Within PBEsol ΔSCF on r2SCAN geometries, a Ti atom (bonded to 3 O at 1.83 to 1.98 Å and 2 N at 2.05 to 2.08 Å; 0.8 Å outside the electrode's outer plane) in a stack of O-enriched TiN(001)/monoclinic HfO2(010)/TiN(001) heterostructure (O excess of 7.5 nm⁻²) (remark: atoms' shifts narrowly missed their lab check; one small model of the interface) is found to have a Ti 2p3/2 XPS peak position in binding energy (E_F = 0, calibrated to one measured peak) of 456.64 eV, a shift in Ti 2p binding energy from its average over the electrode's interior titanium atoms of 1.06 eV, a ΔE_B(Ti 2p, initial state) relative to the electrode interior mean of 0.77 eV and a final-state relaxation contribution to the Ti 2p binding-energy shift with respect to the average line inside the electrode of 0.29 eV. Within r2SCAN ΔSCF on r2SCAN+rVV10 geometries, a surface Ti atom (bonded to 8 Si, and to N of the adsorbate; 0.2 Å above the adsorbate-free surface's top heavy atom; one of 2 alike) beside intact adsorbed HfCp(NMe2)3 on clean C54 TiSi2(001) surface (coverage 0.64 per nm²) (remark: its lab check passed, but had no case like this; the thin slab distorts; the surface is metastable, as it has a lower form; partly dissociated, with a bond stretched by over 18%; its calibration, in a metal, may not carry over) is found to have a BE(Ti 2p3/2) relative to the Fermi edge with single-line experimental calibration of 454.10 eV. A surface Ti atom (bonded to 3 O, and to Cl of the adsorbate; 0.6 Å above the adsorbate-free surface's top heavy atom) beside adsorbed atomic Cl on TiN(111) covered by 2/3 ML O + 1/3 ML OH, both on the N sites that continue the bulk lattice (coverage 1.08 per nm²) was studied in RPBE ΔSCF on r2SCAN+rVV10 geometries (remark: its lab check passed, but had no case like this; an idealized termination; its calibration, in a metal, may not carry over; a bond of the surface opens), where its BE(Ti 2p3/2) relative to the Fermi edge with single-line experimental calibration equals 455.65 eV. Within HSE06 ΔSCF on r2SCAN+rVV10 geometries, a surface Ti atom (bonded to 5 O, and to Cl of the adsorbate; 0.7 Å below the adsorbate-free surface's top heavy atom; one of 3 alike) beside the adsorbed product of the step HfCl4 → HfCl3* + Cl* on pristine (101) facet of anatase TiO2 (coverage 0.86 per nm²) (remark: its lab check passed, but had no case like this; its calibration, in a metal, may not carry over; the product may have lower forms; less sure, as electrons probably drifted into a level that the hole pulls down; less sure for a transition metal in a compound) is found to have a Ti 2p3/2 core ionization energy (relative to the vacuum level of the surface with no adsorbate, calibrated using one experimental peak) of 463.72 eV. A Ti atom (bonded to 5 N at 1.94 to 2.13 Å; in the electrode's outer plane) in a stack of a-Ta2O5 between two TiN(001) contacts (5.2 extra O/nm²) was studied in r2SCAN ΔSCF (remark: atoms' shifts narrowly missed their lab check; one small model of the interface), where its Ti 2p3/2 XPS peak position in binding energy (E_F = 0, calibrated to one measured peak) equals 455.43 eV and its shift in Ti 2p binding energy from its average over the electrode's interior titanium atoms equals 0.38 eV. A Ti atom (bonded to 2 O at 1.81 to 2.21 Å and 4 N at 2.06 to 2.22 Å; 2.2 Å from the defect's centre; in the electrode's outer plane) at an N vacancy (in the electrode's outer plane) in a stack of O-enriched TiN(001)/monoclinic ZrO2(010)/TiN(001) heterostructure (O excess of 5.5 nm⁻²) was studied in PBEsol ΔSCF on r2SCAN geometries (remark: atoms' shifts narrowly missed their lab check; one small model of the interface; includes a wider rearrangement of the stack; atoms move off their sites), where its Ti 2p3/2 XPS peak position in binding energy (E_F = 0, calibrated to one measured peak) equals 456.24 eV, its Ti 2p CLS vs. the average BE in the defect-free electrode interior equals 0.76 eV, its initial-state Ti 2p CLS vs. the mean electrode-interior line without the defect equals 0.58 eV and its final-state (FS) part of the titanium 2p photoemission shift from the average line inside the electrode before the defect is introduced equals 0.18 eV.